According to r2SCAN, the (201) face of Pd3LaSi2 in C2/m, no. 12 has an E_vac − E_F of 2.72 eV.
According to LDA, the (010) surface of Zr3RuO in Cmcm has an E_vac − E_F of 3.87 eV.
According to RPBE, the (131) surface of NiCuAl in Cmcm (no spin) has an E_vac − E_F of 4.67 eV.
At the r2SCAN level, the (20-1) face of Ir5Mn in P2/m, no. 10 shows an E_vac − E_F of 5.32 eV.
According to r2SCAN, the (11-22) face of RuZr5Sb3 in P63/mcm, no. 193 has an E_vac − E_F of 3.78 eV.
According to r2SCAN, the (114) face of Ga2Sc3Ge3 in Cmcm, no. 63 has an E_vac − E_F of 4.19 eV.
At the PBEsol level, the (110) face of HgAu7 in Fm-3m, no. 225 shows an E_vac − E_F of 4.99 eV.
According to r2SCAN, the (100) face of MnSrN2 in P21/c, no. 14 has an E_vac − E_F of 2.13 eV.